r2SCAN+D3(BJ) run on PbSi5C6 in #115 finished: mean electron effective mass = 0.33 electron masses
PET-OMat-S (machine-learned potential) run on La2Co2O3S2 in #139 (remark: not the ground state) finished: elastic constant C44 = 34.84 GPa, Poisson's ratio (Hill average) = 0.276, longitudinal speed of sound in a polycrystal = 4.907 km/s, transverse speed of sound in a polycrystal = 2.729 km/s, elastic Debye temperature = 356.7 K
r2SCAN+rVV10 run on Tl2Pb2S3 in #12, (001) in-plane biaxial strain of -1% finished: lattice constant a = 13.80 Å, lattice constant b = 4.103 Å, lattice constant c = 6.834 Å, density = 7.928 g/cm³, mean distance to the nearest neighbour = 2.776 Å, shortest distance from Tl to its first shell of neighbours = 2.898 Å
PBEsol run on Ba2PtH4 in #139 finished: elastic Debye temperature = 194.0 K
HISS run on Ta5Mo in #65 finished: theoretical band gap = 0.00 eV
r²SCAN run on Ga2Al2BP5 in #160, (10-10) in-plane biaxial strain of +0.5% (remark: without LO-TO splitting) finished: highest zone-center phonon frequency = 704 cm⁻¹
PBEsol run on TaMoCo6 in #123 finished: formation energy = -0.17 eV per atom
LDA run on HfMoB2 in Amm2, on the lattice of TaMoB2 finished: density of states within about 0.2 eV of the Fermi level = 0.157 states/eV per atom, mean Fermi velocity = 4.436 10⁵ m/s
LDA+SOC run on Co4Pt5 in I4/mmm finished: net magnetic moment = 0.94 μB per atom
non-SCC DFTB (tight binding) run on BN in #216, +3.6% [111] uniaxial strain, lateral dimensions fixed finished: energy relative to the unstrained cell = 14.86 meV/atom, uniaxial stress, positive in tension = 19.12 GPa
PBEsol run on ScNi4Al in #65 finished: elastic Debye temperature = 495.5 K
PET-OMat-S (machine-learned potential) run on Ti2ZnSn in #119 finished: elastic constant C44 = 36.82 GPa, Poisson's ratio (Hill average) = 0.327
PBEsol run on ZrTiP2O in #12 finished: volume = 16.6 Å³ per atom
PBEsol run on Na2Li2SSe in #99 finished: static dielectric constant = 9.6
PBEsol run on scheelite LuNbO4 finished: theoretical smallest direct gap = 3.808 eV
HSE06 run on Lu6CoO12 in #148 finished: formation energy = -2.90 eV per atom